Calculated properties

| Formula | System | Theory | Remark | Out-of-plane polar cation-anion offset in cation plane 1 [Å] | Out-of-plane polar cation-anion offset in cation plane 2 [Å] | Out-of-plane polar cation-anion offset in cation plane 3 [Å] | Out-of-plane polar cation-anion offset in cation plane 4 [Å] | Out-of-plane polar cation-anion offset in cation plane 5 [Å] | Out-of-plane polar cation-anion offset in cation plane 6 [Å] |
|---|---|---|---|---|---|---|---|---|---|
| ferroelectric Pca2_1 Hf0.5Zr0.5O2(001) film sandwiched between N-terminated TiN(111) electrodes under short-circuit conditions | 8 cation planes thick, ordered alloy, rock-salt TiN strained to fit the film, abrupt single-domain model, polarization counted from cubic fluorite, with 1/2 O added and 1/2 H added for each outermost cation at its top interface, polarized away from the top interface, planes counted from the interface that the polarization points away from | r2SCAN+rVV10 | not checked against measurements; an electrode reconstructed | 0.16 | 0.36 | 0.32 | 0.33 | 0.34 | 0.36 |
| wurtzite-phase Al0.67Sc0.33N(0001) layer between two platinum (111) contacts held at the same potential | 8 cation planes thick, ordered alloy with zigzag chains of the rarer cation, fcc Pt strained to fit the film, single domain, with In in place of all the outermost cations at its top interface, polarized away from the top interface, planes counted from the interface that the polarization points away from | r2SCAN+rVV10 | not checked against measurements; an interface reacted | 0.94 | 0.44 | 0.48 | 0.49 | 0.49 | 0.48 |